According to PBEsol, TiSi$_3$O$_8$ (space group No. 65) has a unit-cell edge length a of 6.026 Å, a lattice parameter b of 6.122 Å and a unit cell dimension c of 5.519 Å.
According to PBEsol, Ni incorporated on the Zn sublattice (site 1 of 2) in MgZn$_2$O$_3$ (space group No. 186) (1 in 12) has a unit-cell edge length a of 3.259 Å, a unit cell dimension c of 15.44 Å, an average distance from the dopant site to its 4 nearest neighbors of 1.958 Å and a volume change per atom of -0.212 %.
At the PBE level, TaW (space group No. 65) shows a unit-cell edge length a of 3.240 Å, a lattice parameter b of 4.616 Å, a unit cell dimension c of 4.558 Å, a D$_{calc}$ of 17.77 g cm⁻³, a mean nearest-neighbor separation of 2.796 Å and a closest atom–atom distance of 2.796 Å.
According to PBE+D3(BJ), TaNbO$_2$S$_2$ (space group No. 8) has a unit-cell edge length a of 11.35 Å, a lattice parameter b of 3.166 Å, a unit cell dimension c of 5.298 Å, a D$_{calc}$ of 6.457 g cm⁻³, a mean nearest-neighbor separation of 2.185 Å and a β angle of the conventional unit cell of 90.03 deg.